Calculated properties

Formula; Symmetry; System; Theory; Volume per atom [Å³ per atom]
Ti2GaSeS2; C2; +2.4% uniaxial strain along [010]; DFT (PBE); 18